Simulation summary

We ran r2SCAN+D3(BJ)+SOC on FrKNaAs (#164) (remark: doubtful: it relaxed to a cell whose proportions differ from the given one's by over 8%) and found that its harmonic average of the effective mass of holes over crystal directions is 1.054 m₀.
When HfMn3Ga8 (#156) is calculated with rev-vdW-DF2, the net magnetization is 0.84 μB/atom.
When tetragonal barium metatitanate is calculated with GLLB-SC, the conduction-band effective mass is 0.80 m₀. In the lab, BaTiO3 (P4mm) shows an electron mass of 6.5 m_e (n-type).
When ordered InSe0.5S0.5 (#8) is calculated with TASK, the calculated E_gap is 2.01 eV.